Compound, Case, Functional, Remark, Zn 2p3/2 XPS peak position on a binding-energy scale zeroed at the adsorbate-free surface's vacuum level and calibrated with one measured line [eV]
"InGaZnO₄ (amorphous, bare surface)", "surface Zn atom (bonded to 3 O, and to O of the adsorbate; 1.3 Å below the adsorbate-free surface's top heavy atom) beside reacted H2O2 (split into HO2 (on Zn) and H (on O)), coverage 0.86 per nm²", r2SCAN ΔSCF on r2SCAN+rVV10 geometries, "its lab check passed, but had no case like this; one small patch, and a learned potential made the glass; its calibration, in a metal, may not carry over; other products may be lower", 1027.74
hydroxylated wurtzite ZnO(0001) with a bridging OH density of 5.6 × 10¹⁴ cm⁻², "surface Zn atom (bonded to 5 O; 1.2 Å below the adsorbate-free surface's top heavy atom; one of 2 alike) beside the adsorbed product of the step OH* + EtSH → SEt* + H2O, coverage 0.92 per nm²", HSE06 ΔSCF on r2SCAN+rVV10 geometries, "its lab check passed, but had no case like this; the slab has an unscreened polarization field; the slab's own field lowers the top's lines by roughly 0.2 eV against the substrate's; its calibration, in a metal, may not carry over; the product may have lower forms", 1024.26